First-principles data

formula; symmetry; case; method; remark; result
AgCu2AuSn2; I4mm; -; DFT (r2SCAN); doubtful: two programs disagree under PBEsol; d_max from Ag to its first coordination shell 3.307 Å
rhombohedral Sc2Ni3Pt; R-3m; -; DFT (r2SCAN); -; formation enthalpy -0.71 eV atom⁻¹
rhombohedral KYSe2; R3m; -; DFT (r2SCAN); -; "mass density 4.047 g/cm3; avg. NN distance rNN 2.987 Å; a-axis lattice constant 4.175 Å; c-axis lattice parameter 23.32 Å; average Se-site bond length (3 nearest neighbors) 2.887 Å"
tetragonal TiTaNb; I4mm; -; PET-OMat-S (machine-learned potential); without LO-TO splitting; highest-frequency Γ mode without LO–TO splitting 179 cm⁻¹
tetradymite-type Sb2SeTe2; R-3m; at 1 GPa; rVV10; -; lowest zone-center optical phonon frequency (negative if imaginary) 45.40 cm⁻¹
TiN; -; +2.4% biaxial strain in the (111) plane, other dimensions held; LAK; -; "average DOS within approximately ±0.2 eV of the Fermi level 0.460 states/eV per atom; Fermi velocity averaged over the Fermi surface 6.602 10⁵ m/s; elastic strain energy 25.11 meV per atom; mean in-plane stress σ∥ (positive = tensile) 15.34 GPa"
RuCu; P4/mmm; -; PET-OMAD-S (machine-learned potential); -; volume per atom 12.6 Å3/atom
Co2AgAl; P3m1; -; DFT (r2SCAN); without LO-TO splitting; highest-frequency Γ mode without LO–TO splitting 327 cm⁻¹
zircon-type HfSiO4; -; +2% biaxial strain in the (110) plane, other dimensions held; hybrid DFT (HSE06); -; lowest zone-center optical phonon frequency (negative if imaginary) 136.1 cm⁻¹
orthorhombic TaZr2TiN4; Pmm2; on the lattice of HfZr2TiN4; MS2; -; average DOS within approximately ±0.2 eV of the Fermi level 0.376 states/eV per atom
scheelite SrWO4; -; -; optB86b-vdW; -; theoretical electronic band gap 4.51 eV
tetragonal Pd2AgZn; P4/mmm; -; DFT (r2SCAN); -; "average DOS within approximately ±0.2 eV of the Fermi level 0.232 states/eV per atom; Fermi velocity averaged over the Fermi surface 9.763 10⁵ m/s"